We ran r2SCAN with HSE06 band edges on TaB2 on diamond(110) (remark: this method failed its lab check) and found that its electron barrier is 4.40 eV and its hole barrier is 0.90 eV. We ran DFT-r2SCAN on O interstitial at the NiSi(212)/Si(001) interface (1.69·10¹⁴ at./cm²) (remark: another sort of site lies lower; an idealized interface; this method failed its lab check) and found that its electron barrier is 0.53 eV and its hole barrier is 0.25 eV.